DFT results

Within rev-vdW-DF2//r2SCAN+rVV10, the etch step (*Ge)3GeCl + HF(g) → (*Ge)2GeClF + *GeH (HF breaking the Ge-Ge back bond) on Cl-terminated Ge(111) (one Cl per surface Ge atom) (cell area 1.25 nm²) (remark: r2SCAN+rVV10 missed its lab check on barriers) is found to have an energy barrier from the adsorbed reactants to the transition state of 2.26 eV, a transition-state energy relative to the separated reactants of 2.14 eV and an energy barrier for the reverse reaction of 1.19 eV.
The reaction Mo(NMe2)3* + H2 → MoH(NMe2)2* + HNMe2 on amorphous Al2O3 with 7.2 OH per nm², carrying the product of O-H* + Mo(NMe2)4 → O-Mo(NMe2)3* + HNMe2 (1.11 nm² cell) was studied in ωB97M-V//r2SCAN+rVV10 (remark: not checked against measurements; a spin crossing wasn't calculated; a structure isn't fully relaxed; its electronic state is in doubt; one patch of a glass that a learned potential made; the path was followed in a higher electronic state; the precursor's own reaction is doubtful; the slab has a lower form), where its E_a from the adsorbed state equals 0.96 eV.
Within ωB97M-V//r2SCAN+rVV10, the reaction O-H* + hexyne → O-(hexyne·H)* (hexyne = 3-hexyne) on β-phase Si₃N₄(0001) covered by 6.0 OH and 6.0 NH per nm² (surface cell area 1.50 nm²) (remark: r2SCAN+rVV10 missed its lab check on barriers; the slab has a lower form) is found to have an E_a from the adsorbed state of 2.10 eV and a transition-state energy relative to the separated reactants of 1.41 eV.
The reaction O-H* + Ru(acac)3 → O-Ru(acac)2* + Hacac (Ru(acac)3 = tris(acetylacetonato)ruthenium) at a full inhibitor layer of acetic acid (bound by AcOH + OH* → C2H3O2* + H2O; 3.4 per nm²) on amorphous SiO₂ with 4.1 OH per 100 Å² of surface (surface cell area 1.45 nm²) was studied in optB88-vdW//r2SCAN+rVV10 (remark: not checked against measurements; an unconfirmed saddle; crowded by its periodic images; one patch of a glass that a learned potential made; the slab has a lower form), where its E_a from the adsorbed state equals 2.47 eV.
The reaction OH* + BuSH → SBu* + H2O (BuSH = butanethiol) on hydroxylated rutile SnO2(110), with 4.7 terminal OH and 4.7 bridging OH per nm² (surface cell area 1.29 nm²) was studied in rev-vdW-DF2//r2SCAN+rVV10 (remark: r2SCAN+rVV10 missed its lab check on barriers; sensitive to the slab's thickness), where its E_a from the adsorbed state equals 1.10 eV and its transition-state energy relative to the separated reactants equals 0.50 eV.
Within HSE06-D3(BJ)//r2SCAN+rVV10 with a ωB97M-V cluster correction, the reaction SiH3* + H* → SiH2* + H2(g) (elimination from an adsorbed fragment; the group's H leaves with the other site's H) at two neighbouring top atoms (C-SiH3 and C-H) on 4H-SiC(0001̄) with all other surface sites terminated by H (cell area 0.98 nm²) (remark: not checked against measurements) is found to have an activation energy of 3.96 eV and a ΔE‡_rev (adsorbed products → TS) of 1.98 eV.
The etch step *NbCl3 + *Cl → NbCl4(g) (the Nb is an adatom, and takes Cl from the terrace) on Nb(110) with its terrace covered by 0.8 Cl per nm² (1.23 nm² supercell) was studied in rev-vdW-DF2//r2SCAN+rVV10 (remark: not checked against measurements; a higher saddle may lie on the way), where its activation energy equals 0.39 eV and its barrier for the reverse step, starting from the adsorbed products equals 0.05 eV.
The reaction aniline → C6H6N* + H* (by C-H scission) on clean platinum (111) surface (surface cell area 1.07 nm²) was studied in rev-vdW-DF2//r2SCAN+rVV10 (remark: r2SCAN+rVV10 missed its lab check on barriers; its electronic state is in doubt), where its E_a from the adsorbed state equals 1.50 eV and its transition-state energy relative to the separated reactants equals -0.67 eV.
The etch step (*Ge)(*Si)(*SiCl)GeCl + HCl(g) → (*Ge)(*Si)GeCl2 + *SiHCl (HCl breaking the Ge-Si dimer bond) on chlorine-passivated Si₀.₅Ge₀.₅(100)-2×1 surface with a single Cl bonded to every dimer atom (at the Ge that starts bonded to Cl at 2.16, Si at 2.41, Si at 2.47 and Ge at 2.44 Å, whose 2.47 Å bond breaks, 1.22 nm² cell) was studied in HSE06-D3(BJ)//r2SCAN+rVV10 with a ωB97M-V cluster correction (remark: r2SCAN+rVV10 missed its lab check on barriers; a lower path may exist; one random arrangement of the alloy), where its energy barrier from the adsorbed reactants to the transition state equals 2.17 eV, its transition-state energy relative to the separated reactants equals 2.01 eV, its energy barrier for the reverse reaction equals 1.97 eV and its E_a,overall (largest value of later-state energy minus earlier-state energy) equals 2.17 eV.
Within optB88-vdW//r2SCAN+rVV10, the reaction Mo(C6H6)2 → C12H11Mo* + H* (by C-H scission) at a full inhibitor layer of aniline (bound by aniline → C6H6N* + ½ H2; 2.0 per nm²) on bare W(110) (1.48 nm² cell) (remark: not checked against measurements; a spectator ligand has slipped on or left its metal; an unconfirmed saddle; other bonds change too) is found to have an E_a from the adsorbed state of 1.60 eV.
Within ωB97M-V//r2SCAN+rVV10, the reaction OH* + toluidine → C7H8N* + H2O (toluidine = p-toluidine) on amorphous HfO₂ with 6.7 OH per 100 Å² of surface (surface cell area 1.19 nm²) (remark: r2SCAN+rVV10 missed its lab check on barriers; one patch of a glass that a learned potential made) is found to have an E_a from the adsorbed state of 1.24 eV and a transition-state energy relative to the separated reactants of -0.42 eV.
The reaction SiH2(NEt2)2 → SiH(NEt2)2* + H* (SiH2(NEt2)2 = bis(diethylamino)silane) on clean copper (111) surface (surface cell area 1.48 nm²) was studied in rev-vdW-DF2//r2SCAN+rVV10 (remark: r2SCAN+rVV10 missed its lab check on barriers), where its E_a from the adsorbed state equals 0.09 eV and its transition-state energy relative to the separated reactants equals -1.10 eV.
Within RPBE//r2SCAN+rVV10, the reaction H* + H* → H2(g) (recombinative desorption) at two bonded surface atoms (Ga-H and N-H) on otherwise adsorbate-free In₀.₂₅Ga₀.₇₅N(101̄0) surface (1.39 nm² supercell) (remark: r2SCAN+rVV10 missed its lab check on barriers; one random arrangement of the alloy) is found to have an activation energy of 2.34 eV and a ΔE‡_rev (adsorbed products) of 0.76 eV.
The etch step *MoO2F + *F → MoO2F2(g) (the Mo is an adatom, and takes F from the terrace) on Mo(110) with its terrace covered by 3.6 F per nm² (1.12 nm² supercell) was studied in RPBE//r2SCAN+rVV10 (remark: not checked against measurements), where its reaction barrier with respect to the path's starting point equals 0.49 eV, its barrier for the reverse step, starting from the adsorbed products equals 0.37 eV and its overall energy barrier, desorption included (largest energy rise from any state to any later state) equals 2.34 eV.
Within HSE06-D3(BJ)//r2SCAN+rVV10 with a CCSD(T) cluster correction, the reaction H2O(g) → OH* + H* (dissociative adsorption) at the two atoms of one dimer (bare Si and bare Si) on 2×1-reconstructed Si(001), otherwise H-terminated (2.36 nm² supercell) (remark: r2SCAN+rVV10 missed its lab check on barriers) is found to have an activation barrier from the adsorbed state of 0.36 eV, a transition-state energy relative to the separated reactants of -0.31 eV and an activation energy for the back reaction of 2.40 eV.
Within rev-vdW-DF2//r2SCAN+rVV10, the reaction 2 Sb (top layer) → Sb2(g) + a dimer vacancy (desorption of a group V dimer) at the two atoms of one dimer (bare Sb and bare Sb) on clean Si(001)-2×1, strained by −3.0% in its plane, with its top layer of Sb (2.22 nm² supercell) (remark: not checked against measurements; for the first to leave a perfect terrace) is found to have an activation energy of 2.45 eV, a ΔE‡_rev (adsorbed products) of 0.21 eV and an overall activation energy, largest rise from any state to a later one, with desorption included of 3.07 eV.